Relaxed structures from a DFT study of a free-standing (100) film of 6 cation layers cut from antipolar orthorhombic (Pbca) ZrO2; indexed on a 10.1 × 5.3 × 5.1 Å cell, with 4 H2O taken up on each face per 27 Å² cell

They can include metastable forms, forms that only their symmetry keeps from distorting, and reference structures, such as a clean host or a free molecule. Many lattices were held, and may come from another functional. Learned potentials proposed many of the starting structures, and made any amorphous part.

A film (16 H, 32 O and 12 Zr atoms), relaxed in r2SCAN+rVV10:
60
Lattice="5.0853 0 0 0 5.2627 0 0 0 34.3" pbc="T T F"
H 0.568 3.888 7.002
H 3.11 4.063 7.008
O 1.471 3.934 7.378
O 4.013 4.014 7.384
H 3.989 3.164 7.883
H 1.445 4.78 7.885
H 2.388 1.12 8.94
H 4.933 1.551 8.937
O 1.531 0.69 9.133
O 4.075 1.98 9.129
H 1.717 3.253 9.082
H 4.256 4.682 9.088
O 1.874 3.305 10.052
O 4.415 4.624 10.057
Zr 3.803 2.804 10.959
Zr 1.26 5.119 10.96
O 2.558 1.256 11.888
O 0.015 1.405 11.889
O 5.085 3.926 12.338
O 2.542 3.996 12.337
Zr 3.835 0.183 13.277
Zr 1.293 2.475 13.278
O 0.66 0.672 14.226
O 3.203 1.987 14.226
O 0.657 3.302 15.036
O 3.199 4.619 15.035
Zr 3.829 2.821 15.985
Zr 1.287 5.101 15.986
O 5.072 1.271 16.923
O 2.529 1.389 16.923
O 2.552 3.902 17.375
O 0.01 4.021 17.375
Zr 3.795 0.19 18.312
Zr 1.252 2.47 18.313
O 1.882 0.673 19.263
O 4.424 1.989 19.263
O 1.878 3.305 20.072
O 4.421 4.62 20.072
Zr 3.789 2.816 21.021
Zr 1.246 5.109 21.021
O 2.538 1.298 21.961
O 5.082 1.368 21.962
O 5.065 3.891 22.411
O 2.523 4.04 22.41
Zr 3.82 0.177 23.34
Zr 1.278 2.491 23.339
O 0.663 0.678 24.248
O 3.207 1.997 24.241
H 0.818 0.628 25.218
H 3.365 2.054 25.211
O 1.007 3.327 25.166
O 3.548 4.617 25.172
H 0.15 3.758 25.359
H 2.69 4.187 25.363
H 3.626 0.541 26.416
H 1.086 2.158 26.412
O 1.057 1.313 26.921
O 3.6 1.392 26.911
H 1.959 1.265 27.298
H 4.503 1.443 27.288

A film (16 H, 32 O and 12 Zr atoms), relaxed in r2SCAN+rVV10:
60
Lattice="5.0853 0 0 0 5.2627 0 0 0 34.3" pbc="T T F"
H 0.659 3.794 7.02
H 3.889 0.372 7.06
H 3.159 4.269 7.1
O 4.033 4.698 7.237
O 1.529 3.815 7.446
H 1.468 4.652 7.988
H 4.91 1.565 8.907
H 2.4 1.052 8.952
O 1.542 0.602 9.1
O 4.034 1.95 9.099
H 1.703 3.131 9.119
H 4.284 4.657 9.067
O 4.417 4.579 10.036
O 1.843 3.225 10.084
Zr 3.804 2.759 10.926
Zr 1.256 5.074 10.965
O 2.56 1.21 11.875
O 0.016 1.362 11.871
O 5.085 3.887 12.322
O 2.545 3.956 12.328
Zr 3.835 0.145 13.266
Zr 1.295 2.438 13.261
O 0.663 0.633 14.21
O 3.204 1.948 14.213
O 0.658 3.265 15.02
O 3.201 4.581 15.024
Zr 3.831 2.784 15.972
Zr 1.288 5.063 15.971
O 5.074 1.233 16.908
O 2.531 1.351 16.909
O 2.554 3.865 17.362
O 0.012 3.983 17.361
Zr 3.797 0.154 18.299
Zr 1.255 2.433 18.299
O 1.886 0.636 19.25
O 4.428 1.951 19.249
O 1.882 3.267 20.059
O 4.425 4.583 20.058
Zr 3.793 2.779 21.007
Zr 1.25 5.072 21.008
O 0.001 1.328 21.948
O 2.544 1.258 21.948
O 5.071 3.85 22.396
O 2.528 3.998 22.397
Zr 3.826 0.136 23.325
Zr 1.283 2.45 23.326
O 0.671 0.63 24.228
O 3.212 1.95 24.232
H 0.831 0.572 25.197
H 3.37 2.003 25.202
O 1.012 3.275 25.157
O 3.556 4.564 25.153
H 0.153 3.703 25.349
H 2.698 4.135 25.346
H 3.643 0.476 26.398
H 1.099 2.09 26.401
O 1.076 1.24 26.9
O 3.618 1.323 26.903
H 1.979 1.191 27.276
H 4.521 1.369 27.28
